Simulation summary

RuNi3Ti3Al intermetallic (space group R3m) | SevenNet-0 (machine-learned potential) | lowest optical phonon frequency at Γ (imaginary shown as negative): 83.66 cm⁻¹
MgCl2 (magnesium chloride), sheet, +1% biaxial strain in its plane | TASK (remark: doubtful: the result may have an error that comes from the set-up or the analysis) | CBM effective mass: 0.68 m₀
Fe2Co3Al (space group C2/m) | PET-OMat-S (machine-learned potential) | modulus of rigidity (Hill average): 76.22 GPa | VRH-averaged elastic modulus E: 198.3 GPa | Poisson's ratio ν_H in the Hill approximation: 0.301 | polycrystalline longitudinal sound velocity: 5.952 km/s | transverse elastic wave velocity in the polycrystal: 3.177 km/s | Debye temperature from elastic constants: 467.3 K
ScGeSbSe4 (space group R3m) | SCAN (remark: doubtful: it includes the strain energy of another functional's geometry) | formation enthalpy: -0.79 eV atom⁻¹
SiGe8C7 (space group P3m1) | rev-vdW-DF2 | cell volume per atom: 13.9 A^3/atom
BaLaNO (space group R3m), -0.8% biaxial strain in the (0001) plane | HSE | calculated direct band gap: 1.875 eV | reciprocal of the direction-averaged inverse hole effective mass: 1.048 m₀
FeNi9Zn2 intermetallic (space group P4/mmm), -3% biaxial strain in the (001) plane, other dimensions held | GGA-PBEsol | mean NN distance: 2.406 Å | distance from nickel to the closest atom in its first coordination shell: 2.406 Å | distance from Ni to its farthest first-shell neighbor: 2.471 Å
IrGe2 (space group C2/m) | revTPSS | mean density of states in a window of roughly ±0.2 eV centred on E_F: 0.323 states/eV per atom
ordered Hf0.75Zr0.25O2 (space group I-42m), -2% biaxial strain in the (001) plane | LDA | CBM effective mass: 0.96 m₀
CdZrO3 (cadmium zirconium oxide) (space group R-3) | HSE | formation enthalpy: -2.56 eV atom⁻¹
NbW4Mo5 (space group P4/mmm), +1% uniaxial strain along [001] | GGA-PBEsol | E_strained − E_unstrained: 1.978 meV per atom | σ_uniaxial (tensile > 0): 4.256 GPa
NbZrInAl intermetallic (space group P4mm) | PET-OMAD-S (machine-learned potential) | formation enthalpy: -0.26 eV atom⁻¹
ordered Mg0.8Zn0.2S (space group R3m), +1.5% uniaxial strain along [11-20], other dimensions held | HSE | calculated VBM–CBM gap: 3.80 eV
NbMo11 (space group Immm) | GGA-PBEsol | cell volume per atom: 15.5 A^3/atom
NaGaSe2 (space group Ibam) | PET-OMat-S+D3(BJ) (machine-learned potential) (remark: without LO-TO splitting) | top zone-centre optical mode: 278 cm⁻¹
HfTa2VO8 (hafnium tantalum vanadium oxide) (space group C222) | GGA-PBEsol | mean density of states in a window of roughly ±0.4 eV centred on E_F: 0.364 states/eV per atom | spin polarization ratio near the Fermi energy: 82.63 % | maximum site-projected spin moment: 2.174 Bohr magnetons